First-principles data

DFT-PBEsol gives cubic ordered Mg<sub>0.25</sub>Cd<sub>0.75</sub>O in Pm-3m (remark: doubtful: the cell and its end members may not have kept one structure) an alloy formation enthalpy from the Fm-3m parent compounds MgO and CdO of 87.78 meV/atom.